At the r²SCAN level, an O atom (bonded to 2 In and 2 Zn at 1.97 to 2.18 Å) in a-InGaZnO$_4$ (cooling rate 3 K/ps) (quenched structure 3, no defects) (remark: such values missed their lab check; a learned potential made the glass) shows a quadrupole coupling C_Q of ¹⁷O of -1.94 MHz and a field-gradient asymmetry η of 0.39.